DFT results

amorphous In-Zn mixed oxide with a molar In-to-Zn ratio of 5:1, In atom (neighbours O at 2.04, 2.11, 2.23 and 2.25 Å; H at 1.89 Å; nearest metal In at 3.08 Å; 1.89 Å from the defect) at interstitial H (charge -1; as H on metal; nearest metals In at 1.9 Å, In at 2.0 Å, In at 2.9 Å, Zn at 3.1 Å and Zn at 3.4 Å)
functional: LAK ΔSCF on r²SCAN geometries
remark: not checked against measurements; a learned potential made the glass; usually not the lowest form at this charge; without the cell's charged background, about 0.2 eV higher per unit of positive charge
In 3d BE shift vs. mean In BE of the defect-free film: 0.11 eV

zinc-blende GaAs in F-43m, Si on Ga's site next to a vacancy of As, charge 0, Cs symmetry, local vibrational mode: the highest of 3
functional: r²SCAN
harmonic vibrational wavenumber: 320 cm⁻¹
harmonic vibrational frequency (64-site supercell, single k-point): 318 cm⁻¹
harmonic LVM frequency ω with ³⁰Si instead of ²⁸Si as the defect Si atom: 312 cm⁻¹

4H-SiC (P63mc) doped with 7.6×10²⁰ cm⁻³ Se (1.56% of the Si sublattice), neutral dopants periodically arranged on quasi-cubic sites (4 C neighbors, symmetry 3m), undoped lattice constants from r2SCAN, SOC omitted
functional: r²SCAN
remark: not checked against measurements; another form is close in energy, and other methods may prefer it; other states lie between the host-like edges
calculated minimum filled-to-empty band gap E_gap of the doped material across the Brillouin-zone sampling points: 0.496 eV

α-cristobalite SiO₂(101) slab with single (Q3) silanols at a coverage of 4.9 nm⁻², surface O atom (bonded to H and Si, and to Mn of the adsorbate; level with the adsorbate-free surface's top heavy atom) beside the adsorbed product of the step O-Mn(EtCp)* + HCOOH → O-Mn(O2CH)* + EtCpH (earlier: Mn(EtCp)2 binds at O-H and loses EtCp as EtCpH), coverage 0.61 × 10¹⁴ cm⁻²
functional: r²SCAN on r²SCAN+rVV10 geometries
remark: the product may have lower forms
ground-state Bader charge of O: -1.46 e
q_Bader(O) with the core hole (hole charge included): -0.86 e

Al7 B1 N8 in Cm, ruthenium atom occupying an aluminum lattice site, ordered compound, not a random alloy, Wyckoff site 4b, 4 × N at d_avg = 1.90 Å
functional: DD-RSH-CAM
ZPL of the conduction-band-to-defect transition (initial charge state +1): 3.17 eV
reorganization energy for electron capture by the q = +1 defect: 0.97 eV
average phonon energy ⟨ħω⟩ for electron trapping at a defect of charge +1: 83 meV
S (Huang–Rhys, lower bound) for e⁻ capture at q = +1: 11.7
classical activation energy for non-radiative electron capture by a centre of charge +1: 1.25 eV
peak photon energy emitted if electron capture by the +1 charge state is radiative: 2.20 eV

aminated (001)-oriented monoclinic HfO₂ with surface densities of 3.8 nm⁻² for bridging NH₂ and 3.8 nm⁻² for bridging OH, surface O atom (bonded to N and 2 Hf; 0.2 Å below the adsorbate-free surface's top heavy atom) beside reacted XeF2 (split into Xe (with no bond to the surface) and 2 × F (on Hf)), coverage 0.95 × 10¹⁴ cm⁻²
functional: PBEsol ΔSCF on r²SCAN+rVV10 geometries
remark: its lab check passed, but had no case like this; the surface is metastable, as it has a lower form; other products may be lower
O 1s core-level binding energy (CLBE, from the surface's pre-adsorption vacuum level, aligned to one measured peak): 537.51 eV
O 1s core-level shift with respect to the substrate line: 2.70 eV

β-Si3N4(0001) with 6.0 OH and 6.0 NH per nm², Ti atom (in C8H25N4Ti; bonded to 4 N, and to O of the surface) of reacted Ti(NMe2)4 (turned into C8H25N4Ti (with H from the slab, on O)), coverage 0.67 per nm²
functional: r²SCAN on r²SCAN+rVV10 geometries
remark: the surface is metastable, as it has a lower form; other products may be lower
ground-state Bader charge of Ti: 2.08 e
q_Bader(Ti) with the core hole (hole charge included): 1.80 e
gain in QTAIM electron population of the adsorbate due to the core hole (exaggerates the charge transfer): 0.15

a-Ga₂O₃, O atom (bonded to 3 Ga; 2.77 Å from the defect) at interstitial H (charge -1; as H on metal; nearest metals Ga at 1.6 Å, Ga at 2.0 Å, Ga at 3.1 Å, Ga at 3.6 Å and Ga at 3.6 Å)
functional: r²SCAN
remark: such values missed their lab check; a learned potential made the glass; usually not the lowest form at this charge
oxygen-17 quadrupolar coupling C_Q: 6.35 MHz
quadrupolar asymmetry parameter ηQ: 0.55